Calculated properties

gaseous NbFCl, name: chlorofluoroniobium by ωB97M-V//ωB97X-D3(BJ) (remark: a ground state's spin is unsure) -> proportion of Nb 5s character in the extra electron's orbital in the optimised anion structure 68 %, proportion of Nb 4d character in the extra electron's orbital in the optimised anion structure 30 %, r.m.s. radius of the attached electron's orbital in the geometry-optimised anion 2.2 Å